Simulation summary

When Sn3GeTe4 (space group Amm2, no. 38) is calculated with rVV10 (remark: doubtful: it relaxed to a cell whose proportions differ from the given one's by over 8%), the formation enthalpy is -0.18 eV/atom.
When Mg4Cd4S4Te3Se (space group I4/mmm, no. 139) is calculated with PET-MAD-S 1.6 (machine-learned potential), the formation enthalpy is -0.90 eV/atom.
When TiSi (space group Cmcm, no. 63) is calculated with PBEsol, the formation enthalpy is -0.85 eV/atom. As measured, TiSi (Pnma) has a formation enthalpy of -39.2 kcal/mol, or -0.85 eV/atom (298 K).
We ran SevenNet-l3i5 (machine-learned potential) on Zr2Ni2Ag (space group P4/mbm, no. 127) and found that its formation enthalpy is -0.42 eV/atom.
We ran SCAN+rVV10 on Bi2IBr5 (space group P1, no. 1) and found that its formation enthalpy is -0.88 eV/atom.
When Ti3V2N4 (space group C2/m, no. 12) is calculated with LDA (remark: doubtful: it includes the strain energy of another functional's geometry), the formation enthalpy is -2.04 eV/atom.
We ran LDA on Al3GaSb4 (space group P-43m, no. 215) and found that its formation enthalpy is -0.15 eV/atom.
When PtZn3 (space group I4/mmm, no. 139) is calculated with HSE06 (remark: doubtful: it includes the strain energy of another functional's geometry), the formation enthalpy is -0.49 eV/atom.
When ZrAgAl (space group P-62m, no. 189) is calculated with PBEsol, the formation enthalpy is -0.28 eV/atom.
When MgNi4Ga3 (space group R-3m) is calculated with r2SCAN, the formation enthalpy is -0.35 eV/atom.
When V9Mo (space group C2/m) is calculated with HSE06, the formation enthalpy is -0.04 eV/atom.
We ran PET-OMat-S (machine-learned potential) on Li3Tl2Br5 (space group C2/m, no. 12) and found that its formation enthalpy is -1.39 eV/atom.
When HfTaS2Se2 (space group C2/m, no. 12) is calculated with MS0 (remark: doubtful: it includes the strain energy of another functional's geometry), the formation enthalpy is -1.14 eV/atom.
We ran BLYP on Zr3Ti2Ag (space group P4/mmm) (remark: doubtful: it includes the strain energy of another functional's geometry) and found that its formation enthalpy is -0.02 eV/atom.
We ran SCAN+rVV10 on In4GaAs2Sb3 (space group Imm2) (remark: doubtful: it includes the strain energy of another functional's geometry) and found that its formation enthalpy is -0.17 eV/atom.
When GaIn3SbP2As (space group Cm) is calculated with MACE-MPA-0+D3(BJ) (machine-learned potential), the formation enthalpy is -0.14 eV/atom.
We ran r2SCAN+rVV10 on ZrV2Ge2 (space group P4/mbm) (remark: doubtful: it includes the strain energy of another functional's geometry) and found that its formation enthalpy is -0.40 eV/atom.
We ran vdW-DF3-opt1 on TiNb4C4 (space group I4/m, no. 87) and found that its formation enthalpy is -0.74 eV/atom.
When NiCu8 (space group I4/mmm) is calculated with PBEsol, the formation enthalpy is 0.00 eV/atom.
When SrPb3Zr4Se12 (space group Pm, no. 6) is calculated with PBEsol, the formation enthalpy is -1.14 eV/atom.
When Ca3ZnIn4N4 (space group I4mm) is calculated with GAM, the formation enthalpy is 0.08 eV/atom.
When CaScAuTe3 (space group P2_1/m, no. 11) is calculated with PET-MAD-S 1.6 (machine-learned potential), the formation enthalpy is -1.23 eV/atom.
We ran vdW-DF-C09 on NaLiBa2Nb4O12 (space group I4/mmm) (remark: doubtful: it includes the strain energy of another functional's geometry) and found that its formation enthalpy is -2.96 eV/atom.
We ran MS-PBEl on La2PbGe2 (space group P4/mbm, no. 127) and found that its formation enthalpy is -0.82 eV/atom.